First-principles data

We ran PBE on trigonal Zn2CdMgO4 (P3m1) (-1% uniaxial strain along [11-20]) and found that its hole mass (harmonic mean over directions) is 0.662 m_e, its energy relative to the unstrained cell is 0.453 meV/atom and its uniaxial stress, positive in tension is -1.003 GPa.